| crystal | case | functional | remark | result |
|---|---|---|---|---|
| amorphous indium-gallium oxide (1:2 In:Ga) | O atom (bonded to 2 In and 1 Ga at 1.80 to 2.09 Å), quenched, defect-free, sample ID 2 | r2SCAN with semicore states | such values missed their lab check; a learned potential made the glass; the sign means little, as η is near 1 | electric quadrupole coupling constant C_Q of the O-17 nucleus -4.52 MHz |
| a-InGaZnO₄ | O atom (bonded to 1 In and 2 Ga; 3.07 Å from the defect) at an O vacancy holding two H (charge 0; as two H on metals; the missing O was bonded to 2 Ga and 1 Zn; nearest metals Ga at 1.7 Å, Ga at 1.9 Å, Zn at 2.0 Å, Zn at 3.8 Å and In at 3.9 Å) | HSE06 on r2SCAN geometries | such values missed their lab check; a learned potential made the glass | electric quadrupole coupling constant C_Q of the O-17 nucleus 5.85 MHz |
| amorphous mixed oxide of indium, gallium and zinc in the atomic proportions 1:4:1 | O atom (bonded to 2 Ga and 1 Zn; 3.96 Å from the defect) at interstitial H (charge -1; as H on metal; nearest metals Ga at 1.6 Å, Ga at 2.5 Å, In at 2.7 Å, Ga at 2.9 Å and Ga at 3.4 Å) | r2SCAN | such values missed their lab check; a learned potential made the glass; usually not the lowest form at this charge | electric quadrupole coupling constant C_Q of the O-17 nucleus 4.72 MHz; electric field gradient asymmetry parameter 0.46 |
| amorphous mixed oxide of indium, gallium and zinc in the atomic proportions 4:2:3 | O atom (bonded to 2 In, 1 Ga and 1 Zn; 3.75 Å from the defect) at interstitial H (charge +1; as a hydroxyl; nearest metals Zn at 2.3 Å, Zn at 2.4 Å, Zn at 2.4 Å, In at 2.5 Å and Ga at 3.0 Å) | HSE06 on r2SCAN geometries | such values missed their lab check; a learned potential made the glass; the sign means little, as η is near 1 | electric quadrupole coupling constant C_Q of the O-17 nucleus 2.89 MHz |